First-principles data

Ag2AsS3(010) surface [Imm2, no. 44], 5.7 Å thin film | LDA | workfunction 5.65 eV
Pt3Ni(110) surface [Pmmm, no. 47], 4.4 Å thin film | HSE06 (remark: doubtful) | workfunction 5.38 eV
TiIrAl2, (100) film, about 8 Å thick, with Si for the outermost Al | PBEsol | computed energy band gap 0.00 eV
CdZn7S5Se3 [P3m1, no. 156], Sb_S (site 2 of 5), 1 out of 15 | r2SCAN | energy of substitution 3.01 eV
LaCO(010) surface [C2/m, no. 12], 5.9 Å thin film | HSE06+D3(BJ) | E_vac − E_CBM 1.08 eV
ScTi2Pt9 [P4/mmm, no. 123], neutral H_i, 24-atom supercell, elemental reference states | BEEF-vdW | defect formation energy 0.88 eV
Cd2OSe [I-42d, no. 122] | HSE06 | computed energy band gap 0.85 eV
Rb2HgGeSe4 [I-42m, no. 121] | r2SCAN | a-axis length 8.307 Å | c-axis length 6.992 Å | ρ_calc 5.231 g/cc | ⟨dNN⟩ 2.700 Å | shortest interatomic contact 2.387 Å
WAl3 [Pmm2, no. 25], neutral V_Al (site 1 of 3), supercell size: 32 atoms | rev-vdW-DF2 | DOS within ~0.4 eV of EF 0.382 states/eV per atom
L21 ScPt2In(110) surface, 9.2 Å thin film | PBEsol (remark: doubtful) | workfunction 4.17 eV
LaCu2Bi2S2O4 [I4/mmm], neutral Cu-on-S antisite, 33-atom cell, from the pure elements | r²SCAN+D3(BJ) | defect formation energy 2.67 eV
AgCuNiSn(010) surface [Ama2, no. 40], 13.4 Å thin film | PBEsol | surface formation energy 1.00 J/m^2
VMo2CrN4(11-20) surface [P-6m2, no. 187], 5.5 Å thin film | HSE06 | DOS within ~0.2 eV of EF 0.350 states/eV per atom
Na3Ba3AsSb2(10-10) surface [P-62m, no. 189], 7.2 Å thin film | HSE06 | E_vac − E_CBM 2.38 eV
CoPt3Ni2Si6 [P4mm, no. 99], Fe_Ni (site 1 of 2), 1 out of 8 | AM05 | DOS within ~0.4 eV of EF 0.309 states/eV per atom
TiV5W2 [I4/mmm, no. 139], Zr_Ti, 1 out of 4 | HSE06 | DOS within ~0.4 eV of EF 1.075 states/eV per atom
MnGaSi [I4/mmm], (101) surface, 8.7 Å film | HSE06 | DOS within ~0.2 eV of EF 0.190 states/eV per atom | spin polarization ratio near the Fermi energy -46.09 % | maximum spin magnetic moment on a single atom 4.064 μB
ordered In0.8Al0.2N [I-4m2, no. 119] | r2SCAN | me* 0.06 m0
CoNi2Sn4(001) surface [C2/m, no. 12], 5.0 Å thin film | PBEsol (remark: doubtful) | DOS within ~0.2 eV of EF 0.727 states/eV per atom
ZrGeSiN4 [I212121, no. 24], Al_Ge, 1 out of 4 | LDA (remark: doubtful: the moment doesn't fit the electron count, so bands are partly filled on this k-mesh) | net μ_spin per cell 0.836 μB | maximum spin magnetic moment on a single atom 0.230 μB
Ta3Pd(010) surface [Cmmm, no. 65], 11.0 Å thin film | r²SCAN+SOC | workfunction 4.55 eV
tin diselenide [R-3m, no. 166], two-dimensional (2D) nanosheet, 3 layers thick | rVV10 | ionization energy 6.08 eV
GdRu2B2(010) surface [Fddd, no. 70], 6.7 Å thin film | PBEsol+SOC | total magnetic moment per atom 1.39 μB per atom
TiCoGe [P31m, no. 157], Pd_Ge (next to 3 Co and 6 Ti), 1 out of 9 | LDA | DOS within ~0.4 eV of EF 0.871 states/eV per atom | spin polarization ratio near the Fermi energy -2.47 % | net μ_spin per cell 4.599 μB | maximum spin magnetic moment on a single atom 0.882 μB
Cs2KCrBr6 [Fm-3m] | HSE12 | maximum spin magnetic moment on a single atom 3.037 μB
Nb4Ru5Co [C2/m] | rev-vdW-DF2 | DOS within ~0.4 eV of EF 0.707 states/eV per atom
MnIr5, slab model of the (010) surface, around 11 Å in thickness | PBEsol | total magnetic moment per atom 0.30 μB per atom
VSn3S8 [R-3m, no. 166], Te_S (next to 3 Sn), 1 out of 16 | PBEsol | a-axis length 7.397 Å | c-axis length 17.20 Å | mean dopant-site bond length (CN = 3) 2.964 Å | relative change in volume per atom 2.343 %
Pt2PdAl [P4/mbm, no. 127], Hg_Al, 1 out of 8 | r2SCAN | a-axis length 5.354 Å | c-axis length 4.198 Å | mean dopant-site bond length (CN = 8) 2.733 Å | relative change in volume per atom 1.670 %
potassium chromium disulfide(10-10) surface [P-3m1, no. 164], 9.3 Å thin film | PBEsol | total magnetic moment per atom 0.75 μB per atom
Ca2Au3InGa4 [P-4m2, no. 115], Al_In, 1 out of 4 | r²SCAN+SOC (remark: doubtful) | DOS within ~0.4 eV of EF 0.363 states/eV per atom
PtNiO2, slab model of the (11-20) surface, ca. 7 Å thick, in the ordered crystal's own setting, outermost Ni sites occupied by Hg | PBEsol | ⟨dNN⟩ 1.941 Å | vertical distance between the top and bottom atoms 6.760 Å | minimum distance d_min from a substitution site to any atom in the rest of the slab 2.143 Å